First-principles data

reaction RuCp2(g) + 8/3 HCHO(g) → Ru(s) + 5 C2H2(g) + 8/3 CO(g) + 8/3 H2(g) / optB88-vdW//rev-vdW-DF2 (remark: this method missed its lab check, putting depositions too far uphill) / electronic reaction energy ΔE_r: 11.18 eV / ΔG at 200 °C with each gas at 1 bar: 5.30 eV / ΔG at 300 °C with each gas at 1 bar: 4.26 eV / ΔG at 400 °C with each gas at 1 bar: 3.21 eV